Simulation summary

## W diffusion along the Σ13 (31-40)[0001] symmetric tilt grain boundary in hcp Ru
PBEsol results
remark: the same calculation in r2SCAN missed its lab check
energy difference between substitutional W and the most stable state of W there: 0.00 eV
relative energy of the substitutional W–vacancy pair on Ru sites, referenced to the most stable W state there: 1.50 eV
ΔE of the W interstitial or interstitialcy vs. the most stable W configuration there: 2.45 eV

## grain-boundary diffusion of W in the fcc Rh Σ5 (001) twist boundary
PBEsol results
remark: the same calculation in r2SCAN missed its lab check
energy difference between substitutional W and the most stable state of W there: 0.00 eV
relative energy of the substitutional W–vacancy pair on Rh sites, referenced to the most stable W state there: 1.47 eV
ΔE of the W interstitial or interstitialcy vs. the most stable W configuration there: 1.92 eV